Computed values

NbW<sub>3</sub>C<sub>4</sub> [Pm-3m] was studied in PBEsol (remark: doubtful: the cell and its end members may not have kept one structure), where its E<sub>mix</sub> (ref. NbC and WC, both Fm-3m) equals -22.73 meV per atom.